First-principles data

Calculations on NiHf2GeTe5 [R-3m] (element: Ni) with r2SCAN+rVV10 yield a mean binding energy of Ni in the voids of 0.21 eV, a swelling on filling with Ni of 4.6 % and a Ni atoms taken up per formula unit of 1.